Calculated properties

Task: estimate the r²SCAN result for Cu2ZnO2 (space group I-42d).
Answer: formation energy from the elements -0.78 eV/atom

Q: What does r²SCAN give for At6BaTh (space group R-3)?
A: The formation energy from the elements is -1.35 eV/atom.